Simulation summary

We ran CCSD(T)//ωB97X-D3(BJ) on the gas-phase dissociation BiBr3 → BiBr2 + Br (remark: not checked against measurements) and found that its bond cleavage energy at 0 K is 2.48 eV.
When monoclinic (P21/c) Hf0.5Zr0.5O2 with Sc on 6.25% of the cation sites and compensating vacancies on 1.56% of the O sites (clamped to the polar phase's (111) plane at -1% biaxial strain, in its own lowest orientation, one quasi-random Hf15Zr15Sc2O63 cell) is calculated with r2SCAN+rVV10 (remark: the monoclinic phase is strongly distorted), the density (ρ) is 7.682 g/cc and the effective polar phonon frequency is 304 1/cm.